{"formula": "NH2- and NH-bearing amorphous Si3N4 in reconstructed form, with HF added at 1.7 per nm²", "case": "recoil ejection of Si(NH2)2 from the surface, kick along the outward normal to the group Si(NH2)2 as a whole, which has 2 Si-N bonds to the surface and whose Si lies 1.98 Å below the highest atom, 1.16 nm² cell at 0 K, one trajectory after a recoil of 13.83 eV", "xc": "r2SCAN molecular dynamics", "remark": "a learned potential made the glass", "atomic-sphere magnetic moment of the Si(NH2)2 group at t = 8.11 fs [μ_B]": 0.00, "atomic-sphere magnetic moment of the Si(NH2)2 group at t = 16.86 fs [μ_B]": 0.00, "atomic-sphere magnetic moment of the Si(NH2)2 group at t = 28.86 fs [μ_B]": 0.00, "atomic-sphere magnetic moment of the Si(NH2)2 group at t = 48.36 fs [μ_B]": 0.27, "atomic-sphere magnetic moment of the Si(NH2)2 group at t = 78.3 fs [μ_B]": 0.08, "atomic-sphere magnetic moment of the Si(NH2)2 group at t = 114.73 fs [μ_B]": 0.00}